When ZnO (P63mc) with B on 6.25% of the Zn sites (2.6×10²¹ cm⁻³) (periodic array of neutral dopants, at the undoped r2SCAN lattice, no spin-orbit coupling) is calculated with TASK on r2SCAN geometries (remark: the same calculation in HSE06 missed its lab check), the optical band gap widening of the undoped host with the same number of electrons in the rigid-band model is 1.948 eV, the optical effective mass of the undoped host in the rigid-band approximation at the same electron concentration is 0.559 m0 and the unscreened plasma energy E<sub>p</sub> for an equal density of conduction electrons in the frozen band structure of the undoped crystal is 2.55 eV.
When Nb-substituted ZnO (P63mc, Zn-site dopant fraction 6.25%, dopant concentration 2.6×10²¹ cm⁻³) (periodic array of neutral dopants, at the undoped r2SCAN lattice, no spin-orbit coupling) is calculated with HSE06 on r2SCAN geometries (remark: this method missed its lab check), the optical band gap widening of the undoped host with the same number of electrons in the rigid-band model is 1.999 eV, the optical effective mass of the undoped host in the rigid-band approximation at the same electron concentration is 0.550 m0 and the unscreened plasma energy E<sub>p</sub> for an equal density of conduction electrons in the frozen band structure of the undoped crystal is 2.57 eV.